Calculated properties

Compound & Symmetry & Method & Strongest infrared line [cm-1] & Strongest infrared line's intensity [km/mol] & Total infrared intensity [km/mol] & Highest polar longitudinal frequency [cm-1] \\
\hline
Ca$_{2}$SnVO$_{6}$ & P2$_{1}$/c & r²SCAN+U and HSE06 & 379 & 1137 & 11710 & 771 \\
ZnGeSe2 & P3m1 & r²SCAN+rVV10 and r²SCAN & 149 & 715 & 1309 & 245 \\